First-principles data

N2 O1 Si2 [Cmc2_1, No. 36], manganese-for-silicon substitution (Mn_Si), charge +1, spin 1, about C1 symmetry, nucleus: Mn with 1 O at 1.68 Å and 3 N at 1.75 to 1.76 Å, part of the defect and with the most spin
functional: DD-PBE0 on HSE06 geometries
remark: not checked against measurements
quadrupole coupling eQVzz/h of ⁵⁵Mn: 16.3 MHz

hexagonal GaN, manganese-beryllium pair (Mn_Ga–Be_Ga), charge +1, spin 1, about Cs symmetry, nucleus: Mn with 4 N at 1.72 to 1.84 Å, part of the defect and with the most spin
functional: PBEsol on HSE06 geometries
remark: not checked against measurements
quadrupole coupling eQVzz/h of ⁵⁵Mn: -14.1 MHz

zircon-type HfSiO4, manganese-for-hafnium substitution (Mn_Hf), charge 0, spin 3/2, about C2v symmetry, nucleus: Mn with 6 O at 1.91 to 2.11 Å, part of the defect and with the most spin
functional: PBEsol on HSE06 geometries
remark: not checked against measurements
quadrupole coupling eQVzz/h of ⁵⁵Mn: -35.5 MHz

monoclinic ZrO2, manganese-for-zirconium substitution (Mn_Zr), charge +1, spin 2, about C1 symmetry, nucleus: Mn with 6 O at 1.83 to 2.05 Å, part of the defect and with the most spin
functional: r2SCAN on HSE06 geometries
remark: not checked against measurements
quadrupole coupling eQVzz/h of ⁵⁵Mn: 23.8 MHz

wurtzite AlN [P6_3mc, No. 186], manganese-for-aluminum substitution (Mn_Al), charge +1, spin 3/2, about Cs symmetry, nucleus: Mn with 4 N at 1.87 to 1.90 Å, part of the defect and with the most spin
functional: HSE06 hybrid DFT
remark: not checked against measurements
quadrupole coupling eQVzz/h of ⁵⁵Mn: 74.4 MHz
field-gradient asymmetry η: 0.88

alpha-Al2O3 [R-3c], Mn on Al's site, charge +1, spin 3/2, about C3 symmetry, nucleus: Mn with 6 O at 1.87 to 1.92 Å, part of the defect and with the most spin
functional: PBEsol on HSE06 geometries
remark: not checked against measurements
quadrupole coupling eQVzz/h of ⁵⁵Mn: 1.61 MHz

zinc-blende SiC, manganese-for-silicon substitution (Mn_Si), 3C polytype, charge -1, spin 2, about Cs symmetry, nucleus: Mn with 4 C at 2.01 to 2.02 Å, part of the defect and with the most spin
functional: r2SCAN on HSE06 geometries
remark: not checked against measurements
quadrupole coupling eQVzz/h of ⁵⁵Mn: 25.7 MHz